ZnO, pair made of Ag replacing Zn and a Zn vacancy (AgZn–VZn), charge -2, spin 1/2, about Cs symmetry, nucleus: Zn with 4 O at 1.89 to 2.00 Å, 2.96 Å from the atom with the most spin, mean of 2 alike / r2SCAN on HSE06 geometries / ⁶⁷Zn electric quadrupole coupling e²qQ/h -15.7 MHz / spin density integrated over the atom's Voronoi cell 0.004 electrons